hybrid DFT (HSE06) gives monoclinic Cr4AgZnTe5Se3 (Cm, monoclinic) (remark: doubtful: it includes the strain energy of another functional's geometry) an energy of mixing from Cr4AgZnTe8 and Cr4AgZnSe8 in the F-43m structure of 20.28 meV/atom.